Calculated properties

At the r²SCAN+rVV10 level, K3Tl2US6 in P-1 shows an energy above hull of 50 meV/atom, a cohesive energy of 3.82 eV/atom, a density of 4.88 g/cm³ and a formation energy with spin-orbit coupling of -1.152 eV/atom.